ordered Mg₀.₈Zn₀.₂In in P4/mmm, No. 123, (101) surface plane, film thickness 6.3 Å / PET-MAD-S 1.6 (machine-learned potential) / surface energy 0.5 J/m²
Cd₄Mg₂SeTe₅ in P3m1, No. 156, I dopant on a Te site (site 1 of 5), 1 out of 15 / HSE06 (remark: doubtful) / net spin moment of the cell 0.000 μB / largest spin moment on one atom 0.000 μB
La₂PdRu in Fm3̄m, No. 225, neutral Ru-on-La antisite, 32-site supercell / r2SCAN / mean outward shift of the defect site's first shell of neighbours -0.409 Å / largest shift of a host atom 0.601 Å
τ-Al₃B₆Co₂₀, N dopant on a B site, 1 out of 6 / r2SCAN / density of states within about 0.4 eV of the Fermi level 0.833 states/eV per atom / spin polarisation near the Fermi level -50.29 % / net spin moment of the cell 22.62 μB / largest spin moment on one atom 1.547 μB
CrS₆Sb₂ in C2/m, No. 12, freestanding sheet, 1-layer / PBEsol+DMFT / largest lasting moment of a d shell in the paramagnet 2.834 μB / largest instantaneous moment of a d shell 3.127 μB
Ti2CoNi2Si10 in R-3m, neutral Ni vacancy, 45-atom cell / r2SCAN / mean outward shift of the defect site's first shell of neighbours -0.072 Å / largest shift of a host atom 0.212 Å
Al₅IrNi₂Rh₂ in R3m, No. 160, (112̄0) surface plane, film thickness 8.3 Å / N12 / work function 4.7 eV
Ca2PdAu in Cmmm / HSE06 / density of states within about 0.4 eV of the Fermi level 0.378 states/eV per atom / shear modulus (Hill average) 23.34 GPa / Young's modulus (Hill average) 60.71 GPa / elastic constant C11 82.25 GPa / elastic constant C12 39.10 GPa / elastic constant C13 33.47 GPa
Ga3AlPSb3 in Amm2, Si substituting for Sb (next to 4 Ga), 1 in 12 / r2SCAN / lattice constant a 4.172 Å / lattice constant b 8.401 Å / lattice constant c 11.92 Å / mean distance from the doped site to its 4 nearest neighbours 2.403 Å / change in volume per atom -1.858 %
AlInN₃Sc in P3m1, No. 156, neutral N vacancy (next to 3 In and 1 Sc), 48 atoms per supercell, pure elements as reference / MACE-MPA-0 (machine-learned potential) / formation energy 1.0 eV
Tl3TaS4 in I-43m, Hg substituting for Tl, 1 in 12 / r2SCAN / substitution energy 1.7 eV
HfMo₄Ta₅ in P4/mmm, No. 123, (101) surface plane, film thickness 12.6 Å / HSE06 / work function 3.7 eV
Co₃Rh₃W₂ in P6̄m2, No. 187, neutral W-on-Rh antisite, 24-site supercell / AM05 / density of states within about 0.4 eV of the Fermi level 0.922 states/eV per atom / spin polarisation near the Fermi level -0.89 % / net spin moment of the cell 1.071 μB / largest spin moment on one atom 0.178 μB
Al₂C₂NTi₅ in R3̄m, No. 166, Nb dopant on a Ti site (next to 3 C), 1 out of 20 / HSE06 / density of states within about 0.4 eV of the Fermi level 0.287 states/eV per atom
Mg₇P₂Sc₇Se₁₂ in P1, No. 1, intermediate defect pair / r2SCAN / density of states within about 0.4 eV of the Fermi level 0.487 states/eV per atom
BaCaS₃Zn in Cmcm, No. 63, Cd dopant on a Zn site, 1 out of 6 / HSE06 / calculated widest gap near the Fermi level 3.165 eV / calculated gap between filled and empty levels 3.165 eV
Al₂CaSe₄, film with its surfaces parallel to the (100) planes, approximately 7 Å thick, indexed in the ordered unit cell, with Te on the outermost Se sites / HISS / ionization potential 6.7 eV
Au₄Ta in I4/mmm, No. 139, (110) surface plane, film thickness 8.2 Å / HSE12s / density of states within about 0.2 eV of the Fermi level 0.464 states/eV per atom
AgAlMg₂Te₄ in I4̄2m, No. 121, Cd dopant on an Al site, 1 out of 5 / SCAN+rVV10 (remark: doubtful: it includes the strain energy of another functional's geometry) / substitution energy 1.3 eV
Pb3Sn3S4Se2 in P-1, Au substituting for Sn (next to 3 S and 3 Se), 1 in 9 / PET-MAD-S 1.6 (machine-learned potential) / substitution energy 0.7 eV
C₂CuNZr₄ in R3̄m, No. 166 / PBEsol (remark: without LO-TO splitting) / highest zone-center phonon frequency 576 cm⁻¹
FeS₆Ta₂ in C2/m, No. 12, neutral S vacancy (site 2 of 3), 27-site supercell / r2SCAN / density of states within about 0.4 eV of the Fermi level 0.254 states/eV per atom / spin polarisation near the Fermi level -9.14 % / net spin moment of the cell 7.928 μB / largest spin moment on one atom 3.041 μB
ordered In₀.₅Ga₀.₅S in P6₃mc, No. 186, freestanding sheet, 1-layer / HSE06@PBE / calculated band gap 2.8 eV
Sr3Pd6Sn3As2P in Fmm2 / optB88-vdW / density of states within about 0.4 eV of the Fermi level 0.454 states/eV per atom